Computed values

## oxygen vacancy in low-density amorphous InGaZnO₄ (5.24 g/cm³), 168-atom sample no. 6, Fermi level at the conduction band minimum, against ½O2
r2SCAN results
remark: a learned potential made the glass; not checked against measurements
formation energy of the energetically most favourable site, charge 0: 2.77 eV

## interstitial H in amorphous Ga-Zn-O with an Ga/Zn atomic ratio of 1/5, 150-atom sample no. 5, Fermi level at the conduction band minimum, against ½H2
HSE06 results
remark: a learned potential made the glass; not checked against measurements
formation energy of the energetically most favourable site, charge +1: -0.82 eV
minimum E_form over sites (q = -1, non-hydride structures omitted at q = -1): 0.51 eV

## oxygen vacancy in amorphous gallium–zinc oxide (Ga:Zn atomic ratio 5:1), 174-atom sample no. 5, Fermi level at the conduction band minimum, against ½O2
HISS results
remark: a learned potential made the glass; not checked against measurements
formation energy of the energetically most favourable site, charge +2: 4.30 eV
formation energy of the energetically most favourable site, charge 0: 2.89 eV

## interstitial H in amorphous In-Zn oxide (In:Zn = 5:1), 174-atom sample no. 3, Fermi level at the conduction band minimum, against ½H2
r2SCAN results
remark: a learned potential made the glass; not checked against measurements
formation energy of the energetically most favourable site, charge +1: -1.81 eV
minimum E_form over sites (q = -1, non-hydride structures omitted at q = -1): 0.89 eV